DFT results

r2SCAN gives La3HfPt4PbBi3 in P-43m a shear modulus G of 38 GPa and an E of 101 GPa.
r²SCAN+U gives the ordered Mg0.5Hg0.5NiO2 (01-12) surface in P-3m1, trigonal a surface formation energy of 0.8 J/m2.
r2SCAN gives Sc6MnNi in Imm2 a V/N of 21 A^3/atom.
HSE06 predicts that ordered Ba0.25Sr1.75TiTcO6 in P4/mmm, tetragonal has a computed E_gap of 2.6 eV.
r²SCAN+rVV10 gives As3 Au3 Cu1 Nb1 in C2/m, monoclinic a volumetric mass density of 11.72 g/cc, an energy relative to competing phases of 103 meV/atom, an energy of cohesion of 4.10 eV per atom and a density of states at the Fermi energy of 0.26 per eV per atom.
r2SCAN predicts that In1 Si6 in R3, rhombohedral has a total magnetic moment per atom of 0.0 μB/atom.
r2SCAN predicts that Ba2 Ca1 Mn1 Se4 in P2/m, monoclinic has a volumetric mass density of 4.84 g/cc, an energy relative to competing phases of 140 meV/atom and an energy of cohesion of 4.33 eV per atom.
r2SCAN predicts that the Be1 I4 Sr1 (103) surface in I41/a, tetragonal has a surface formation energy of 0.1 J/m2.
r2SCAN predicts that As3 Cu1 Mn3 Ra2 Te1 in P4/nmm, tetragonal has a largest local moment of 3.99 μ_B, a μ_0M_s of 0.00 T and a magnetic energy difference ΔE = E_other − EFM (lowest-energy other order) of -419 meV per magnetic atom.
r2SCAN predicts that Mn4 O10 Si1 in P-421m, tetragonal has a shear modulus G of 140 GPa and an E of 357 GPa.
r²SCAN+U predicts that Cr2 O5 V1 in C2/c, monoclinic has a computed minimum direct band gap of 1.35 eV.
r2SCAN gives Mg1 Na1 O6 Sc1 Te1 in P21, monoclinic a V/N of 11 A^3/atom.
r2SCAN predicts that B8 La1 Y1 in P42/mnm, tetragonal has a bulk elastic modulus of 177 GPa.
r2SCAN gives Fe1 Ge1 Ni1 in Cmcm, orthorhombic a computed E_gap of 0.0 eV.
r2SCAN gives Li5 O8 Rh3 in R-3m, rhombohedral a volumetric mass density of 5.40 g/cc, an energy relative to competing phases of 5 meV/atom, an energy of cohesion of 4.49 eV per atom and a density of states at the Fermi energy of 0.06 per eV per atom.
r2SCAN gives Fe1 Ru1 Y1 in Imma, orthorhombic a largest local moment of 2.84 μ_B, a μ_0M_s of 0.61 T, a magnitude of the spin polarization at the Fermi level of 15 % and a magnetic energy difference ΔE = E_other − EFM (lowest-energy other order) of 32 meV per magnetic atom.
r2SCAN gives Fe6 Sb1 Sr1 in C2/m, monoclinic a volumetric mass density of 6.16 g/cc, an energy relative to competing phases of 69 meV/atom, an energy of cohesion of 4.26 eV per atom and a density of states at the Fermi energy of 0.61 per eV per atom.
r²SCAN+rVV10 gives Co4 Nb1 Sn2 Zr1 in P4/mmm, tetragonal a heat of formation of -0.3 eV per atom.
r2SCAN predicts that Ir1 O4 Ta1 in I41md, tetragonal has a volumetric mass density of 10.66 g/cc, an energy relative to competing phases of 95 meV/atom and an energy of cohesion of 6.47 eV per atom.
r²SCAN+rVV10 predicts that C1 Cu1 Nb1 O5 in C2/c, monoclinic has a total magnetic moment per atom of 0.0 μB/atom.
LAK predicts that Mg2 P2 Zn1 in P3m1, trigonal has a heat of formation of -0.6 eV per atom.
r2SCAN gives As6 Co4 Fe2 K3 in C2/m, monoclinic a shear modulus G of 26 GPa and an E of 64 GPa.
r²SCAN+rVV10 predicts that P2 Pd1 Re1 in C2/m, monoclinic has a V/N of 16 A^3/atom.
r²SCANh predicts that Ba2 In1 O6 Pa1 in I4/m, tetragonal has a computed minimum direct band gap of 4.73 eV, a computed band gap including spin-orbit coupling of 4.40 eV, a volumetric mass density of 7.49 g/cc and an energy relative to competing phases of -66 meV/atom.
r2SCAN predicts that Mn2 Si1 in Fm-3m, cubic has a volumetric mass density of 4.63 g/cc, an energy relative to competing phases of 214 meV/atom and an energy of cohesion of 3.84 eV per atom. In the lab, Mn2 Si1 (phase not stated) shows a density of 6.2 g/cm³ (288 K).
r²SCAN+U predicts that Cu3 Lu5 O12 in I213, cubic has a heat of formation of -2.5 eV per atom.
r2SCAN predicts that CaNb4Pd2 in Cmmm has a volumetric mass density of 8.08 g/cc, an energy relative to competing phases of 60 meV/atom, an energy of cohesion of 5.40 eV per atom and a density of states at the Fermi energy of 0.86 per eV per atom.
r2SCAN gives Al1 N5 Si3 in Pm, monoclinic a heat of formation of -1.3 eV per atom.
HSE06 predicts that F23 H6 Li6 O3 V3 Zn1 in R3, rhombohedral has a V/N of 16 A^3/atom.
G0W0 with spin-orbit coupling predicts that antimony tetroxide (SbO2) in P-6m2, hexagonal has a computed E_gap of 3.1 eV. Experimentally, SbO2 (phase not stated) has an optical gap of 2.95 eV (UV spectroscopy).
rev-vdW-DF2 predicts that P2 Pt1 S6 in C2/m, monoclinic has a V/N of 24 A^3/atom.
r²SCAN+rVV10 predicts that O7 W2 Zr1 in P21/c, monoclinic has a heat of formation of -2.6 eV per atom.